Simulation summary

Within DFT-PBEsol, ZrCo2As2 in P4/nmm is found to have an atomic volume of 14.3 Å3/atom.
Within MS-B86bl, Sb(P) (q = 0) in ordered In0.5Al0.5P0.5Sb0.5 in P3m1 (relative to the pure elements, supercell of 36 atoms) (remark: doubtful: it includes the strain energy of another functional's geometry) is found to have an energy of formation of 0.32 eV.